MACE-MPA-0 (machine-learned potential) predicts that Al incorporated on the Sc sublattice (site 3 of 4) in orthorhombic YSc7N8 (space group Pmmm) (sublattice concentration 1/14) has a substitution energy of 2.47 eV. DFT-PBEsol gives Zr incorporated on the Al sublattice in rhombohedral BiAlO3 (space group R3c) (sublattice concentration 1/8) a substitution energy of 0.61 eV. DFT-PBEsol gives Sb incorporated on the Bi sublattice in rhombohedral double perovskite Ba2BiTaO6 (sublattice concentration 1/4) a substitution energy of 0.08 eV. hybrid DFT (HSE06) predicts that Br incorporated on the I sublattice in a sheet of ZrS2I2 (sublattice concentration 1/12) has a substitution energy of -0.52 eV. DFT (r2SCAN) gives Cr incorporated on the Mo sublattice in monoclinic La2MoO6 (space group P21/c) (sublattice concentration 1/4) a substitution energy of 2.52 eV. DFT (r2SCAN) predicts that Ag incorporated on the Nb sublattice in trigonal NbS (space group P-3m1) (sublattice concentration 1/18) has a substitution energy of 1.63 eV. DFT (r2SCAN) gives Ga incorporated on the Pb sublattice in rhombohedral PbB2ZrO6 (space group R-3) (sublattice concentration 1/7) a substitution energy of 2.24 eV. DFT-PBEsol gives O incorporated on the P sublattice (site 3 of 3) in monoclinic In2NP (space group Cm) (sublattice concentration 1/9) a substitution energy of -2.05 eV. PBEsol+D3 gives Sb incorporated on the Se sublattice in orthorhombic CuAlSeTe (space group I212121) (sublattice concentration 1/8) (remark: doubtful: it includes the strain energy of another functional's geometry) a substitution energy of 1.75 eV. r2SCAN+SOC gives Hf incorporated on the Zn sublattice in rhombohedral InGaZnO4 (space group R3m) (sublattice concentration 1/4) a substitution energy of -1.88 eV. WC gives Pt substituting for Rh in KSrRhH6 (space group F-43m) (1 in 8) (remark: doubtful: it includes the strain energy of another functional's geometry) a substitution energy of 0.55 eV. DFT-PBEsol gives Br incorporated on the Te sublattice (next to 3 Au, 1 Sb and 2 Sn) in monoclinic AuSnSbTe3 (space group P21/m) (sublattice concentration 1/12) a substitution energy of -0.47 eV. r2SCAN+D3(BJ)-ATM gives S incorporated on the O sublattice (site 1 of 2) in trirutile-type MgBi2O6 (sublattice concentration 1/24) a substitution energy of 2.95 eV. DFT-PBEsol predicts that O incorporated on the N sublattice (next to 1 Al, 2 Ga and 1 In) in orthorhombic ordered In0.125Ga0.625Al0.25N (space group C222) (sublattice concentration 1/16) has a substitution energy of -1.14 eV. hybrid DFT (HSE06) gives Pt incorporated on the Pd sublattice (next to 3 La and 6 Zn) in monoclinic La3Pd4Zn4 (space group C2/m) (sublattice concentration 1/12) (remark: doubtful: it includes the strain energy of another functional's geometry) a substitution energy of -0.44 eV. r2SCAN+SOC gives As incorporated on the Bi sublattice in tetragonal BaPd4BiP2 (space group P4/mmm) (sublattice concentration 1/4) (remark: doubtful: it includes the strain energy of another functional's geometry) a substitution energy of -0.24 eV.